First-principles data

free-standing (111) slab of polar orthorhombic (Pca21) HfO2 with 6 cation layers, bulk polarization along c, 1×2 supercell, OH⁻ on the positive termination and H⁺ on the negative one, each at a coverage of 2 per 90 Å² cell | LDA on r2SCAN+rVV10 geometries (remark: not checked against measurements; sensitive to the arrangement of H) | difference in vacuum energy level, positively poled face minus negatively poled face: 0.31 eV
CHCC* dissociation into CH* and C2* on Ru(0001) | r2SCAN+rVV10//rev-vdW-DF2 (remark: the same calculation in rev-vdW-DF2 missed its lab check) | activation barrier relative to the adsorbed reactant: 1.02 eV
SiO2 (amorphous, surface OH: 4.1 nm⁻²), band of the symmetric C-H stretch of CH2 bonded to C and Si (one mode per cell) at the reacting site after the step O-H* + Si(nPr)(OMe)3 → O-Si(nPr)(OMe)2* + MeOH, lateral cell size 1.5 nm² | DFT (PBEsol) (remark: such values missed their lab check in r2SCAN+rVV10; one small patch, and a learned potential made the glass; the product may have lower forms) | harmonic vibrational wavenumber ν̃: 2925 cm-1
clean MgO(100) surface, top Mg atom (originally bonded to 5 O) carrying 2 acac (the surface has 2 H on its O atoms), lateral cell area of 1.41 nm² | r2SCAN+rVV10 (remark: a state may be metastable; crowded by its periodic images) | Bader atomic charge of Mg: 1.76 e | Q_Bader(ligands, total): -1.83 e | distance the Mg atom is displaced outwards: 1.11 Å | minimum bond length of the Mg atom to the surface: 2.02 Å | CN of Mg to the surface (remaining bonds, excluding ligands): 2
Al_Hf–V_O pair at the 180° (010) DW in polar o-phase HfO2 (Pca2_1), Pbca-like wall with tetragonal mode reversed and polar layers in registry, q = +1, defect pair at (0, 0, 0) and (0.25, -0.25, 0.25) in the nonpolar parent cell, 3-fold coordinated O site, one pair per 53 Å² of wall, wall motion with O passing through the cation plane | HSE06 on r2SCAN+rVV10 geometries (remark: not checked against measurements) | domain-wall motion barrier without the defect, for the same wall area: 0.930 eV
missing oxygen atom in an amorphous InGaZnO4 network quenched at 3 K/ps, site-averaged (3 sites), O site coordinated by 2 In + 1 Ga, EF = E_CBM, reference ½O2 | hybrid DFT (HSE06) (remark: a learned potential made the glass; not checked against measurements) | formation energy in charge state +2: 2.82 eV
wurtzite AlN (space group #186), arsenic interstitial, [defect] = 1×10²⁰ cm⁻³, q = -1, ignoring scattering from mobile carriers | PBEsol (partly with r2SCAN force constants) + T-matrix and Boltzmann transport (remark: the same calculation in r2SCAN missed its lab check on dopants that give free carriers; the defect's scattering is probably a little low; rough, as an atom is too loosely held to be harmonic) | lattice thermal conductivity perpendicular to the c axis at 300 K: 60.0 W/mK | κL ∥ c at 300 K: 71.5 W/mK
amorphous In-Zn-O with In:Zn = 1:1, Zn atom (bonded to 4 O at 1.91 to 2.03 Å) (the highest in coupling of 3 such), no defects, quench #1 | r2SCAN with semicore states (remark: such values missed their lab check; a learned potential made the glass; the sign means little, as η is near 1) | ⁶⁷Zn quadrupolar coupling constant C_Q: 14.9 MHz